tetragonal GeSi<sub>7</sub> in #121, (001) in-plane biaxial strain of +1%
functional: revTPSS
volume per atom: 20.5 Å³/atom